With LDA on r²SCAN+rVV10 geometries, we obtain for a vacuum-separated ZrO2 (011) slab containing 8 cation planes and constructed from the nonpolar orthorhombic structure (space group Pbcn) (indexed on a 5.0 × 5.6 × 5.2 Å cell, with 2 H2O taken up on each face per 38 Å² cell) (remark: not checked against measurements) an energy of the uncleaved crystal above the bulk monoclinic phase (space group P21/c) of 198.1 meV per cation.
With LDA on r²SCAN+rVV10 geometries, we obtain for a free-standing (011) film of 8 cation layers cut from polar orthorhombic (Pca21) HfO2 (polar axis c, 1×2 cell, with 1 × (OH⁻ added on the positive face and H⁺ added on the negative face) per 74 Å² cell) (remark: not checked against measurements) an energy of the uncleaved crystal above the bulk monoclinic phase (space group P21/c) of 48.6 meV per cation.
With r²SCAN+rVV10, we obtain for an unsupported (011) nanosheet comprising 8 cationic layers of orthorhombic Pca21-Hf0.5Zr0.5O2 (polar axis c, Hf and Zr in alternate planes, 1×2 cell, with 3 × (OH⁻ added on the positive face and H⁺ added on the negative face) per 75 Å² cell) (remark: not checked against measurements) an energy of the uncleaved crystal above the bulk monoclinic phase (space group P21/c) of 38.7 meV per cation.